- La3BiO3 (C2/m): HSE06 + spin-orbit coupling undoped carriers of each sign (600 K) 2.2e+16 per cm³, undoped carriers of each sign (900 K) 9.2e+17 per cm³
- monoclinic Zr2TiNi3PdAs4 (Pm): r2SCAN + spin-orbit coupling (remark: The undoped crystal's own electrons and holes change the coefficient by 10 μV/K or more up to 10²⁰ per cm³ at 300 K, up to 10²¹ at 600 K and up to 10²¹ at 900 K, and the second set's often at heavier doping and lower temperature too. Those values, of which some even have their sign reversed, hang on the overlap, and on giving electrons and holes the same relaxation time. r2SCAN can close a real gap. HSE06 gives these bands no gap) undoped carriers of each sign (300 K) 2.2e+20 per cm³, undoped carriers of each sign (600 K) 4.1e+20 per cm³, undoped carriers of each sign (900 K) 7e+20 per cm³